Calculated properties

According to DFT (r2SCAN), Co3SnSi [P4/nmm, no. 129] (remark: the magnetic order is undecided) has a largest site-resolved magnetic moment of 2.11 μB, a magnetization of 0.69 T, an absolute value of the spin polarization at EF of 30 % and a magnetic energy difference ΔE = E_other − EFM (lowest-energy other order) of 4 meV per magnetic atom.

According to DFT (r2SCAN), Ag3ScO3 [P-1] has a formation energy from the elements of -1.47 eV per atom.

At the PBEsol+DMFT at 600 K with a fixed double counting, paramagnetic level, Ti2MoFe4Sn [P4/mmm] (double counting: fixed, bands: pbesol, kelvin: 600) shows a band gap of the paramagnetic state from DMFT of 0.0 eV, a ratio of the DMFT effective mass to the band mass of 2.03, a DMFT-calculated electronic heat capacity coefficient per f.u. of 49.6 mJ/(mol K²), a maximum persistent local magnetic moment along one axis in the paramagnetic state (DMFT) of 0.71 μB and a largest instantaneous local magnetic moment along one axis from DMFT of 1.86 μB.

According to r2SCAN+U, Mn2O(PO4) [C2/c, no. 15] has a largest site-resolved magnetic moment of 4.22 μB, a magnetization of 0.00 T and a magnetic energy difference ΔE = E_other − EFM (lowest-energy other order) of -32 meV per magnetic atom.

According to DFT (r2SCAN), TiMnFe4 [F-43m, no. 216] has a density of 7.01 g/cm³, an E_hull (compound itself excluded from the hull) of -8 meV atom⁻¹, a cohesive energy Ec of 4.55 eV per atom and a DOS(EF) of 0.43 per eV per atom.

At the DFT (r2SCAN) level, the (1 1 2) surface of Mg2TiNbO5N [P1, no. 1] shows a surface energy per unit area of 1.12 J/m^2.

According to DFT (r2SCAN), Ba4CuInBi4 [P21] has a formation energy from the elements of -0.89 eV per atom.

According to hybrid DFT (HSE06), Ba3Sr6La6Al6Re4O35 [Immm, no. 71] has a formation energy from the elements of -2.87 eV per atom.